First-principles data

Calculations on Cs3Mn2InCl9 (space group P-3m1) with r²SCAN+U+rVV10 yield a nearest neighbours (Mn–Cl) of 2.52 Å, a nearest neighbours (In–Cl) of 2.71 Å and a nearest neighbours (Cs–Cl) of 3.65 Å.
Calculations on Pd3Au5 (space group Cmmm) with DFT-r2SCAN yield a nearest neighbours (Pd–Au) of 2.81 Å and a nearest neighbours (Au–Au) of 2.85 Å.
With DFT-r2SCAN, we obtain for Sr3BiRhO6 (space group R-3c) a nearest neighbours (Rh–O) of 2.08 Å, a nearest neighbours (Bi–O) of 2.38 Å and a nearest neighbours (Sr–O) of 2.58 Å.
With DFT-r2SCAN, we obtain for SrZnGa2Al (space group I-4m2) a nearest neighbours (Ga–Ga) of 2.56 Å, a nearest neighbours (Ga–Al) of 2.61 Å, a nearest neighbours (Zn–Ga) of 2.61 Å and a nearest neighbours (Sr–Ga) of 3.29 Å.